C14H18BrNO3 (space group P-1, triclinic) | r2SCAN with spin–orbit coupling | valence spin splitting 0.00 meV | valence spin splitting coefficient α 0.00 eV Å | conduction spin splitting 0.00 meV | conduction spin splitting coefficient α 0.00 eV Å
K4U5O15(TeO3)2 (space group P-1, triclinic) | r2SCAN with spin–orbit coupling | valence spin splitting 0.00 meV | valence spin splitting coefficient α 0.00 eV Å | conduction spin splitting 0.00 meV | conduction spin splitting coefficient α 0.00 eV Å
SrLaAgTe2Se (space group Cmcm) | r2SCAN with spin–orbit coupling | valence spin splitting 0.00 meV | valence spin splitting coefficient α 0.00 eV Å | conduction spin splitting 0.00 meV | conduction spin splitting coefficient α 0.00 eV Å
KBa2Br5 (space group Immm, orthorhombic) | r2SCAN with spin–orbit coupling | valence spin splitting 0.00 meV | valence spin splitting coefficient α 0.00 eV Å | conduction spin splitting 0.00 meV | conduction spin splitting coefficient α 0.00 eV Å
NaBr11 (space group P-1, triclinic) | r2SCAN with spin–orbit coupling | valence spin splitting 0.00 meV | valence spin splitting coefficient α 0.00 eV Å | conduction spin splitting 0.00 meV | conduction spin splitting coefficient α 0.00 eV Å
PdSnS4 (space group P2/m, monoclinic) | r2SCAN with spin–orbit coupling | valence spin splitting 0.00 meV | valence spin splitting coefficient α 0.00 eV Å | conduction spin splitting 0.00 meV | conduction spin splitting coefficient α 0.00 eV Å
C6H8O5 (space group P2/c) | r2SCAN with spin–orbit coupling | valence spin splitting 0.00 meV | valence spin splitting coefficient α 0.00 eV Å | conduction spin splitting 0.00 meV | conduction spin splitting coefficient α 0.00 eV Å
YAgO2 (space group Pnma, orthorhombic) | r2SCAN with spin–orbit coupling | valence spin splitting 0.00 meV | valence spin splitting coefficient α 0.00 eV Å | conduction spin splitting 0.00 meV | conduction spin splitting coefficient α 0.00 eV Å
Sr2Zr7O16 (space group R-3, rhombohedral) | r2SCAN with spin–orbit coupling | valence spin splitting 0.00 meV | valence spin splitting coefficient α 0.00 eV Å | conduction spin splitting 0.00 meV | conduction spin splitting coefficient α 0.00 eV Å
Ca3BN3 (space group P63/m, hexagonal) | r2SCAN with spin–orbit coupling | valence spin splitting 0.00 meV | valence spin splitting coefficient α 0.00 eV Å | conduction spin splitting 0.00 meV | conduction spin splitting coefficient α 0.00 eV Å
CsCuS3 (space group C2/c, monoclinic) | r2SCAN with spin–orbit coupling | valence spin splitting 0.00 meV | valence spin splitting coefficient α 0.00 eV Å | conduction spin splitting 0.00 meV | conduction spin splitting coefficient α 0.00 eV Å
K5Se3 (space group I4/m, tetragonal) | r2SCAN with spin–orbit coupling | valence spin splitting 0.00 meV | valence spin splitting coefficient α 0.00 eV Å | conduction spin splitting 0.00 meV | conduction spin splitting coefficient α 0.00 eV Å
SrPtO3 (space group Pnma, orthorhombic) | r2SCAN with spin–orbit coupling | valence spin splitting 0.00 meV | valence spin splitting coefficient α 0.00 eV Å | conduction spin splitting 0.00 meV | conduction spin splitting coefficient α 0.00 eV Å
C17H16O4S (space group Cc) | r2SCAN with spin–orbit coupling | valence spin splitting 0.00 meV | conduction spin splitting 0.00 meV
BIBO (bismuth triborate) | r2SCAN with spin–orbit coupling | valence spin splitting 44 meV | valence spin splitting coefficient α 0.37 eV Å | conduction spin splitting 170 meV | conduction spin splitting coefficient α 0.69 eV Å
CsIn2Br3 (space group Pmc21, orthorhombic) | r2SCAN with spin–orbit coupling | valence spin splitting 0.00 meV | valence spin splitting coefficient α 0.08 eV Å | conduction spin splitting 0.00 meV